DFT results

At the r²SCAN ΔSCF on r²SCAN+rVV10 geometries level, an N atom (bonded to 2 C and Hf, and to Ti of the surface; N-C 1.46 Å, N-Hf 2.10 Å, N-surface Ti 2.39 Å) of intact adsorbed Hf(NMe2)4 on bare (100) face of TiN (coverage 0.86 × 10¹⁴ cm⁻²) (remark: its lab check passed, but had no case like this; the hole is probably overscreened in this small cell) shows a N 1s BE (vs. EF, one-point calibration to experiment) of 399.54 eV, a ΔBE(N 1s) vs. the substrate peak of 2.32 eV and a final-state contribution to the N 1s core-level shift relative to the substrate peak of 1.15 eV.
At the PBEsol ΔSCF on r²SCAN+rVV10 geometries level, an N atom (in C4H12NO3Si; bonded to 2 C and Si; accepting an H bond from O) of the adsorbed product of the step O-SiMe2(NMe2)* + O3 → O-SiMe2(NMeCH2-OOOH)* (earlier: SiMe2(NMe2)2 binds at O-H and loses NMe2 as HNMe2) on low-cristobalite SiO2 (101) facet terminated by single silanols at 4.9/nm² (coverage 0.61 × 10¹⁴ cm⁻²) (remark: its lab check passed, but had no case like this; the product may have lower forms) shows a N 1s core ionization energy (relative to the vacuum level of the surface with no adsorbate, calibrated using one experimental peak) of 404.87 eV.
According to r²SCAN ΔSCF on r²SCAN+rVV10 geometries, a surface N atom (bonded to H and Si, and to Si of the adsorbate; accepting an H bond from N, donating an H bond to N; level with the adsorbate-free surface's top heavy atom) beside the adsorbed product of the step N-H* + SiPh(OMe)3 → N-SiPh(OMe)2* + MeOH on β-Si3N4(0001) termination carrying 6.0 NH2 + 6.0 NH per nm² (coverage 0.67 × 10¹⁴ cm⁻²) (remark: its lab check passed, but had no case like this; the product may have lower forms) has a N 1s core ionization energy (relative to the vacuum level of the surface with no adsorbate, calibrated using one experimental peak) of 401.37 eV, a ΔBE(N 1s) vs. the substrate peak of 0.95 eV, a N 1s initial-state shift vs. the substrate line of 0.55 eV and a final-state contribution to the N 1s core-level shift relative to the substrate peak of 0.40 eV.
According to RPBE ΔSCF on r²SCAN+rVV10 geometries, an N atom (in C11H22HfN3; bonded to 2 C and Hf; one of 2 alike) of reacted HfCp(NMe2)3 (split into C11H22HfN3 (on Al and Ru) and H (on Ru)) on bare RuAl(110) (coverage 1.00 per nm²) (remark: its lab check passed, but had no case like this; other products may be lower; the hole is probably overscreened in this small cell) has a N 1s BE (vs. EF, one-point calibration to experiment) of 397.86 eV.
According to PBEsol ΔSCF on r²SCAN+rVV10 geometries, an N atom (bonded to 2 H and N) of intact adsorbed N2H4 on pristine C54 TiSi2(001) (coverage 0.64 × 10¹⁴ cm⁻²) (remark: its lab check passed, but had no case like this; the thin slab distorts; the surface is metastable, as it has a lower form) has a N 1s BE (vs. EF, one-point calibration to experiment) of 400.05 eV.
At the r²SCAN ΔSCF on r²SCAN+rVV10 geometries level, an N atom (bonded to N and C) of intact adsorbed benzotriazole on pristine α-Al2O3(0001) (coverage 0.73 × 10¹⁴ cm⁻²) (remark: its lab check passed, but had no case like this; less sure, as electrons probably drifted into a level that the hole pulls down) shows a N 1s core ionization energy (relative to the vacuum level of the surface with no adsorbate, calibrated using one experimental peak) of 404.98 eV.
At the r²SCAN ΔSCF on r²SCAN+rVV10 geometries level, an N atom (in NH2; bonded to 2 H, and to 2 Ru of the surface; one of 2 alike) of the adsorbed product of the step N2H4 → NH2* + NH2* (N2H4 dissociates at its N-N bond) on bare Ru(0001) (coverage 0.99 per nm²) (remark: the product may have lower forms) shows a N 1s BE (vs. EF, one-point calibration to experiment) of 398.00 eV.
At the PBEsol ΔSCF on r²SCAN+rVV10 geometries level, an N atom (in C2H6N; bonded to 2 C, and to 2 Mo of the surface) of the adsorbed product of the step Ta(NMe2)5 → Ta(NMe2)4* + NMe2* on clean Mo(110) (coverage 0.89 × 10¹⁴ cm⁻²) (remark: its lab check passed, but had no case like this; the product may have lower forms) shows a N 1s BE (vs. EF, one-point calibration to experiment) of 398.78 eV.
At the HSE06 ΔSCF level, an added N atom (bonded to 1 H at 1.02 Å, 1 Ga at 1.91 Å, 1 Zn at 2.02 Å and 1 Hf at 2.16 Å; 0.7 Å into the amorphous InGaZn4O7 from the interface) at an O vacancy with added NH (charge 0; 1.2 Å into the amorphous InGaZn4O7 from the interface) in a stack of HfO2 on InGaZn4O7 (both amorphous) (remark: atoms' shifts narrowly missed their lab check; one small model of the interface) shows a N 1s core-electron binding energy (CEBE) relative to Ev of amorphous InGaZn4O7, after one-point calibration to experiment of 394.79 eV.
At the PBEsol ΔSCF on r²SCAN+rVV10 geometries level, an N atom (in C8H20HfN2; bonded to 2 C and Hf, and to Hf of the surface) of the adsorbed product of the step O-H* + O-Hf(NEt2)3* → (O)2Hf(NEt2)2* + HNEt2 (earlier: Hf(NEt2)4 binds at O-H and loses NEt2 as HNEt2) on hydroxylated monoclinic HfO2(-111), with 2.3 terminal OH and 2.3 bridging OH per nm² (coverage 0.76 per nm²) (remark: its lab check passed, but had no case like this; the product may have lower forms) shows a N 1s core ionization energy (relative to the vacuum level of the surface with no adsorbate, calibrated using one experimental peak) of 402.85 eV.
At the HSE06 ΔSCF on r²SCAN+rVV10 geometries level, an N atom (in C6H18HfN3; bonded to 2 C and Hf, and to Ga of the surface) of the adsorbed product of the step O-H* + Hf(NMe2)4 → O-Hf(NMe2)3* + HNMe2 on amorphous InGaZnO4 surface at a coverage of 6.9 OH per nm² (coverage 0.86 × 10¹⁴ cm⁻²) (remark: its lab check passed, but had no case like this; one small patch, and a learned potential made the glass; the surface is metastable, as it has a lower form; the product may have lower forms) shows a N 1s core ionization energy (relative to the vacuum level of the surface with no adsorbate, calibrated using one experimental peak) of 403.51 eV.
According to r²SCAN ΔSCF on r²SCAN+rVV10 geometries, a surface N atom (bonded to Al, and to W of the adsorbate; accepting an H bond from N; level with the adsorbate-free surface's top heavy atom) beside the adsorbed product of the step N-H* + WF6 → N-WF5* + HF on AlN(10-10) with one NH2 on each surface Al atom and one H on each surface N atom (coverage 1.08 × 10¹⁴ cm⁻²) (remark: its lab check passed, but had no case like this; the product may have lower forms) has a N 1s core ionization energy (relative to the vacuum level of the surface with no adsorbate, calibrated using one experimental peak) of 400.55 eV, a ΔBE(N 1s) vs. the substrate peak of -0.32 eV, a N 1s initial-state shift vs. the substrate line of -0.30 eV and a final-state contribution to the N 1s core-level shift relative to the substrate peak of -0.02 eV.
According to HSE06 ΔSCF on r²SCAN+rVV10 geometries, an N atom (in C2H6N; bonded to 2 C, and to Si of the surface; N-C 1.48 to 1.49 Å, N-surface Si 1.82 Å) of reacted Sn(NMe2)4 (split into C4H12Cl2N2Sn (with Cl2 from the slab, with no bond to the surface) and 2 × C2H6N (on Si)) on Si(100)-(2×1), with one Cl on each dimer atom (coverage 0.85 per nm²) (remark: its lab check passed, but had no case like this; other products may be lower) has a N 1s core ionization energy (relative to the vacuum level of the surface with no adsorbate, calibrated using one experimental peak) of 404.17 eV.
According to PBEsol ΔSCF on r²SCAN+rVV10 geometries, an N atom (bonded to 2 C and Ta, and to Si of the surface) of intact adsorbed Ta(NMe2)5 on bare CoSi2(111) slab whose topmost trilayer is Si–Co–Si (coverage 0.91 × 10¹⁴ cm⁻²) (remark: its lab check passed, but had no case like this; at best metastable, as a reacted form is lower) has a N 1s BE (vs. EF, one-point calibration to experiment) of 399.12 eV.
At the PBEsol ΔSCF on r²SCAN+rVV10 geometries level, an N atom (in C10H28N5Ta; bonded to 2 C and Ta; N-C 1.32 to 1.47 Å, N-Ta 2.23 Å) of reacted Ta(NMe2)5 (split into C10H28N5Ta (on Ir and O) and 2 × H (on Ir)) on Ir(111), with a quarter layer of O in fcc hollows (2×2) (coverage 0.98 per nm²) (remark: its lab check passed, but had no case like this; other products may be lower) shows a N 1s BE (vs. EF, one-point calibration to experiment) of 397.69 eV.
At the RPBE ΔSCF on r²SCAN+rVV10 geometries level, an N atom (in C2H6N; bonded to 2 C, and to 2 Rh of the surface) of the adsorbed product of the step Hf(NMe2)4 → Hf(NMe2)3* + NMe2* on clean Rh(111) (coverage 1.01 × 10¹⁴ cm⁻²) (remark: its lab check passed, but had no case like this; the product may have lower forms) shows a N 1s BE (vs. EF, one-point calibration to experiment) of 398.49 eV.